DFT results

Br₃I₃Li₂Te (space group Cm, #8) by MACE-MPA-0+D3(BJ) (machine-learned potential) -> G_VRH 6.93 GPa, Hill-averaged Young's modulus 17.61 GPa, highest Gamma-point phonon wavenumber of the calculated cell 266.3 cm-1, E_mix (ref. Li₂TeI₆ and Li₂TeBr₆, both P3̄1m) 5.911 meV per atom, VRH Poisson's ratio 0.271
La2AuO2 (space group I4/mmm) by MACE-MPA-0 (machine-learned potential) -> G_VRH 33.03 GPa, Hill-averaged Young's modulus 85.89 GPa, elastic modulus C11 136.8 GPa, elastic modulus C12 53.56 GPa, elastic modulus C13 42.83 GPa, elastic modulus C33 101.6 GPa
AuI₂Li₄N (space group Immm, #71) by PET-MAD-S 1.6 (machine-learned potential) -> G_VRH 14.87 GPa, Hill-averaged Young's modulus 38.13 GPa, VRH Poisson's ratio 0.282, aggregate compressional wave velocity VP 3.200 km/s, polycrystalline transverse sound velocity 1.762 km/s, Debye characteristic temperature from elastic data 210.8 K
Al₆As₄PSb (space group P3m1, #156) by PET-OMAD-S (machine-learned potential) -> G_VRH 32.56 GPa, Hill-averaged Young's modulus 83.96 GPa, elastic modulus C11 110.8 GPa, elastic modulus C12 48.94 GPa, elastic modulus C13 36.40 GPa, elastic modulus C33 132.8 GPa